NbSiP (P4/nmm) was studied in MS1, where its density of states within about 0.2 eV of the Fermi level equals 0.229 states/eV per atom.
Within r²SCAN, CdSc3C (Pm-3m) is found to have a density of states within about 0.2 eV of the Fermi level of 1.140 states/eV per atom.
Within HSE06, Hf5AlN4 (I4/m) (at 6 GPa) is found to have a density of states within about 0.2 eV of the Fermi level of 0.254 states/eV per atom.
Within r2SCAN+SOC, NbHfZrN3 (P3m1, no. 156) (-2.25% (0001) biaxial strain) is found to have a density of states within about 0.2 eV of the Fermi level of 0.331 states/eV per atom and a mean in-plane stress, positive in tension of -10.96 GPa.
delta′-dititanium nitride (-1% (100) biaxial strain) was studied in PBEsol, where its density of states within about 0.2 eV of the Fermi level equals 0.422 states/eV per atom, its energy relative to the unstrained cell equals 3.113 meV/atom and its mean in-plane stress, positive in tension equals -4.106 GPa.
Within HSEsol, BaMgAl (I4/mmm) (+1% uniaxial strain along [110]) is found to have a density of states within about 0.2 eV of the Fermi level of 0.564 states/eV per atom, an energy relative to the unstrained cell of 0.539 meV/atom and a uniaxial stress, positive in tension of 0.476 GPa.
PdTeSe (P21/m) was studied in r²SCAN, where its density of states within about 0.2 eV of the Fermi level equals 0.418 states/eV per atom, its Drude plasma energy (mean over directions) equals 4.514 eV, its resistivity times mean free path, ρλ (mean over directions) equals 16.54 10⁻¹⁶ Ω m² and its energy relative to the P3m1 structure equals 7.33 meV/atom.
Within WC+SOC, TiIrRhPt (Pmmm) (-3% uniaxial strain along [100]) is found to have a density of states within about 0.2 eV of the Fermi level of 0.499 states/eV per atom and a mean Fermi velocity of 5.148 10⁵ m/s.
Within HSE06, V3S2 (I4/mmm, no. 139) is found to have a density of states within about 0.2 eV of the Fermi level of 0.536 states/eV per atom.
aluminum (ε_[111] = -2.4%, uniaxial) was studied in HSE06, where its density of states within about 0.2 eV of the Fermi level equals 0.341 states/eV per atom, its mean Fermi velocity equals 16.59 10⁵ m/s, its energy relative to the unstrained cell equals 3.357 meV/atom and its uniaxial stress, positive in tension equals -2.668 GPa.
Pd3W (I4/mmm, no. 139) (at a pressure of 5 GPa) was studied in LDA (VWN), where its density of states within about 0.2 eV of the Fermi level equals 0.654 states/eV per atom and its mean Fermi velocity equals 3.953 10⁵ m/s.
AgAu6 (P4/mmm, no. 123) was studied in PBEsol, where its density of states within about 0.2 eV of the Fermi level equals 0.250 states/eV per atom, its shear modulus (Hill average) equals 35.00 GPa, its Young's modulus (Hill average) equals 97.23 GPa, its elastic constant C11 equals 171.6 GPa, its elastic constant C12 equals 141.7 GPa and its elastic constant C13 equals 128.7 GPa.
Within SCAN, GePb3C3Sn (Amm2) is found to have a density of states within about 0.2 eV of the Fermi level of 0.161 states/eV per atom.
Within LDA, Heusler AlNi2V is found to have a density of states within about 0.2 eV of the Fermi level of 0.965 states/eV per atom and a mean Fermi velocity of 2.306 10⁵ m/s.
Within r2SCAN+SOC, RuV7 (Im-3m, no. 229) is found to have a density of states within about 0.2 eV of the Fermi level of 1.361 states/eV per atom.
HfTiPd2W2 (Imm2) (+2.25% uniaxial strain along [010]) was studied in HSE12s, where its density of states within about 0.2 eV of the Fermi level equals 0.633 states/eV per atom, its energy relative to the unstrained cell equals 7.144 meV/atom and its uniaxial stress, positive in tension equals 5.569 GPa.